Calculated properties

Task: estimate the r2SCAN+rVV10 result for a surface W atom (bonded to 10 W, and to O of the adsorbate; 0.1 Å above the adsorbate-free surface's top heavy atom; one of 4 alike) beside reacted BuPO3H2 (split into C4H10O2P (on W) and OH (on W)) on W(110) (clean surface) (θ = 0.67 nm⁻²) (remark: other products may be lower).
Answer: shortest W-W bond distance 2.70 angstrom, largest bonded W–W distance 3.18 angstrom and distance from surface W to the bonded O atom of the adsorbate 2.33 angstrom